Simulation summary

We ran rev-vdW-DF2 on Al(N(CH3)2)3 adsorbed on Al/Ni-terminated NiAl(110) precovered with 4.3 N(CH3)2 per nm² (supercell area of 1.64 nm²) (remark: this method missed its lab check on clean surfaces; the search may have missed a lower arrangement of the layer) and found that its ΔE_ads (negative for stable adsorption) is -0.63 eV.
When RhH(CO)4 on H-precovered Rh(111) (9.9 H/nm²) (supercell area of 1.01 nm²) is calculated with optB88-vdW//rev-vdW-DF2 (remark: the same calculation in rev-vdW-DF2 missed its lab check on clean surfaces; an adsorbed state may be short-lived; it may split as it lands), the ΔE_ads (negative for stable adsorption) is -3.37 eV.